{"formula": "Ba2YF7", "sg": "C2/c", "xc": "r2SCAN0", "ΔE_f [eV per atom]": -4.4}
{"formula": "Ca3SnTe4", "sg": "R-3m", "xc": "HSE", "ΔE_f [eV per atom]": -1.4}
{"formula": "ZrSnSe4", "sg": "Imm2", "xc": "rev-vdW-DF2", "ΔE_f [eV per atom]": -0.8}
{"formula": "Al2CS", "sg": "P-3m1", "xc": "r2SCAN+rVV10", "ΔE_f [eV per atom]": -0.7}
{"formula": "Ca2CuCoN2", "sg": "Pmmm", "xc": "r²SCAN", "ΔE_f [eV per atom]": -0.7}
{"formula": "LaAu2Zn3", "sg": "P6/mmm", "xc": "r²SCAN", "ΔE_f [eV per atom]": -0.5}
{"formula": "Pd8Ge", "sg": "I4/mmm", "xc": "r2SCAN+rVV10", "ΔE_f [eV per atom]": -0.2}
{"formula": "ZrTaB4", "sg": "P6/mmm", "xc": "r²SCAN", "ΔE_f [eV per atom]": -0.9}
{"formula": "Sc4NCl5", "sg": "C2/m", "xc": "vdW-DF3-opt2", "ΔE_f [eV per atom]": -2.1}
{"formula": "Zr2Ta2C3", "sg": "R-3m", "xc": "r²SCAN", "ΔE_f [eV per atom]": -0.9}
{"formula": "GeTeS", "sg": "P21/c", "xc": "r2SCAN+D4", "ΔE_f [eV per atom]": -0.2}
{"formula": "Mg2MnTiO5", "sg": "Ima2", "xc": "r2SCAN+U", "ΔE_f [eV per atom]": -2.8}